Simulation summary

When an ultrathin sheet of SSe5W3 (both in-plane lattice constants changed by +1%) is calculated with PBE, the elastic strain energy is 2.904 meV per atom and the average in-plane stress (tensile positive) is 1.441 N/m.
When ordered Hg0.5Zn0.5S in No. 3 (-2.4% uniaxial deformation along [001]) is calculated with PET-OMAD-S (machine-learned potential), the volume per atom is 19.6 A^3/atom.
We ran HSE06@PBE on a sheet of ZnSiBr6 and found that its calculated band gap is 3.62 eV.
When B2O7SrTi2 in No. 155 is calculated with MACE-MPA-0+D3(BJ) (machine-learned potential), the lowest zone-center optical phonon frequency (negative if imaginary) is 33.69 1/cm.
When SSeW in No. 187 is calculated with rVV10, the volume per atom is 19.9 A^3/atom.
We ran HSE06@PBE on β-quartz silicon(IV) oxide (+1.5% uniaxial deformation along [1-100]) and found that its calculated band gap is 7.42 eV. Experimentally, unstrained SiO2 (hexagonal, P3121) has a band gap of 8.9 eV (direct).
When ordered Cd0.5Zn0.5S in No. 115 is calculated with PBE, the directionally averaged hole effective mass (harmonic mean) is 0.326 m_e.
When AlBN2 in No. 25 is calculated with MACE-MPA-0+D3(BJ) (machine-learned potential) (remark: doubtful: it relaxed to a cell whose proportions differ from the given one's by over 8%), the enthalpy of formation is -0.90 eV per atom.